Simulation summary

We ran HSE06 at r2SCAN's lattice on As on Ge's site next to N on O's site in rutile GeO2 (P42/mnm) (charge 0, Cs symmetry) and found that its nitrogen–arsenic bond distance in the defect center is 1.783 Å.